First-principles data

a learned potential, on a structure that the potential relaxed and DFT didn't run on TiNb3Al8 (space group P4/nmm) finished: V_MLIP (MLIP-relaxed geometry, not DFT-relaxed) = 15.98 Å³ per atom, energy of formation ΔEf from a machine-learned interatomic potential at the geometry optimized with that potential rather than DFT = -0.392 eV per atom, ΔE_MLIP vs. competing phases (MLIP-relaxed, not DFT-relaxed) = 39 meV/atom
a learned potential, on a structure that the potential relaxed and DFT didn't run on Ni2ZnSi (space group P4/mmm) finished: V_MLIP (MLIP-relaxed geometry, not DFT-relaxed) = 11.24 Å³ per atom, energy of formation ΔEf from a machine-learned interatomic potential at the geometry optimized with that potential rather than DFT = -0.370 eV per atom, ΔE_MLIP vs. competing phases (MLIP-relaxed, not DFT-relaxed) = 77 meV/atom
a learned potential, on a structure that the potential relaxed and DFT didn't run on TiAu3 (space group I4/mmm) finished: V_MLIP (MLIP-relaxed geometry, not DFT-relaxed) = 16.47 Å³ per atom, energy of formation ΔEf from a machine-learned interatomic potential at the geometry optimized with that potential rather than DFT = -0.301 eV per atom, ΔE_MLIP vs. competing phases (MLIP-relaxed, not DFT-relaxed) = 55 meV/atom
a learned potential, on a structure that the potential relaxed and DFT didn't run on Sc3NCl3 (space group P21/m) finished: V_MLIP (MLIP-relaxed geometry, not DFT-relaxed) = 17.38 Å³ per atom, energy of formation ΔEf from a machine-learned interatomic potential at the geometry optimized with that potential rather than DFT = -1.969 eV per atom, ΔE_MLIP vs. competing phases (MLIP-relaxed, not DFT-relaxed) = 96 meV/atom
a learned potential, on a structure that the potential relaxed and DFT didn't run on BaLaGaTaN3 (space group P4/nmm) finished: V_MLIP (MLIP-relaxed geometry, not DFT-relaxed) = 19.05 Å³ per atom, energy of formation ΔEf from a machine-learned interatomic potential at the geometry optimized with that potential rather than DFT = -1.175 eV per atom, ΔE_MLIP vs. competing phases (MLIP-relaxed, not DFT-relaxed) = 63 meV/atom
a learned potential, on a structure that the potential relaxed and DFT didn't run on Sc8Te7I (space group P-6m2) finished: V_MLIP (MLIP-relaxed geometry, not DFT-relaxed) = 24.91 Å³ per atom, energy of formation ΔEf from a machine-learned interatomic potential at the geometry optimized with that potential rather than DFT = -1.216 eV per atom, ΔE_MLIP vs. competing phases (MLIP-relaxed, not DFT-relaxed) = 57 meV/atom
a learned potential, on a structure that the potential relaxed and DFT didn't run on ZnAlPS (space group R3m) finished: V_MLIP (MLIP-relaxed geometry, not DFT-relaxed) = 19.93 Å³ per atom, energy of formation ΔEf from a machine-learned interatomic potential at the geometry optimized with that potential rather than DFT = -0.902 eV per atom, ΔE_MLIP vs. competing phases (MLIP-relaxed, not DFT-relaxed) = -5 meV/atom
a learned potential, on a structure that the potential relaxed and DFT didn't run on CuTaO3 (space group Pnma) finished: V_MLIP (MLIP-relaxed geometry, not DFT-relaxed) = 11.11 Å³ per atom, energy of formation ΔEf from a machine-learned interatomic potential at the geometry optimized with that potential rather than DFT = -2.265 eV per atom, ΔE_MLIP vs. competing phases (MLIP-relaxed, not DFT-relaxed) = 62 meV/atom
a learned potential, on a structure that the potential relaxed and DFT didn't run on W4Si8N16F (space group P-6m2) finished: V_MLIP (MLIP-relaxed geometry, not DFT-relaxed) = 10.51 Å³ per atom, energy of formation ΔEf from a machine-learned interatomic potential at the geometry optimized with that potential rather than DFT = -1.038 eV per atom, ΔE_MLIP vs. competing phases (MLIP-relaxed, not DFT-relaxed) = 70 meV/atom
a learned potential, on a structure that the potential relaxed and DFT didn't run on La4IrCd6Sn6 (space group Im-3m) finished: V_MLIP (MLIP-relaxed geometry, not DFT-relaxed) = 24.31 Å³ per atom, energy of formation ΔEf from a machine-learned interatomic potential at the geometry optimized with that potential rather than DFT = -0.573 eV per atom, ΔE_MLIP vs. competing phases (MLIP-relaxed, not DFT-relaxed) = 22 meV/atom
a learned potential, on a structure that the potential relaxed and DFT didn't run on Gd4IrTe3 (space group P21/m) finished: V_MLIP (MLIP-relaxed geometry, not DFT-relaxed) = 27.58 Å³ per atom, energy of formation ΔEf from a machine-learned interatomic potential at the geometry optimized with that potential rather than DFT = -1.395 eV per atom, ΔE_MLIP vs. competing phases (MLIP-relaxed, not DFT-relaxed) = 16 meV/atom
a learned potential, on a structure that the potential relaxed and DFT didn't run on Ta3WGe4As4 (space group P4mm) finished: V_MLIP (MLIP-relaxed geometry, not DFT-relaxed) = 16.50 Å³ per atom, energy of formation ΔEf from a machine-learned interatomic potential at the geometry optimized with that potential rather than DFT = -0.305 eV per atom, ΔE_MLIP vs. competing phases (MLIP-relaxed, not DFT-relaxed) = 72 meV/atom
a learned potential, on a structure that the potential relaxed and DFT didn't run on Tl4TiS4 (space group P21/c) finished: V_MLIP (MLIP-relaxed geometry, not DFT-relaxed) = 27.11 Å³ per atom, energy of formation ΔEf from a machine-learned interatomic potential at the geometry optimized with that potential rather than DFT = -0.676 eV per atom, ΔE_MLIP vs. competing phases (MLIP-relaxed, not DFT-relaxed) = 40 meV/atom
a learned potential, on a structure that the potential relaxed and DFT didn't run on SrNbN2 (space group R-3m) finished: V_MLIP (MLIP-relaxed geometry, not DFT-relaxed) = 13.09 Å³ per atom, energy of formation ΔEf from a machine-learned interatomic potential at the geometry optimized with that potential rather than DFT = -1.060 eV per atom, ΔE_MLIP vs. competing phases (MLIP-relaxed, not DFT-relaxed) = 127 meV/atom
a learned potential, on a structure that the potential relaxed and DFT didn't run on Ti8Ge3N6 (space group P-6m2) finished: V_MLIP (MLIP-relaxed geometry, not DFT-relaxed) = 11.43 Å³ per atom, energy of formation ΔEf from a machine-learned interatomic potential at the geometry optimized with that potential rather than DFT = -1.395 eV per atom, ΔE_MLIP vs. competing phases (MLIP-relaxed, not DFT-relaxed) = 26 meV/atom
a learned potential, on a structure that the potential relaxed and DFT didn't run on K3SrTcSb3F24 (space group P1) finished: V_MLIP (MLIP-relaxed geometry, not DFT-relaxed) = 15.12 Å³ per atom, energy of formation ΔEf from a machine-learned interatomic potential at the geometry optimized with that potential rather than DFT = -2.786 eV per atom, ΔE_MLIP vs. competing phases (MLIP-relaxed, not DFT-relaxed) = 21 meV/atom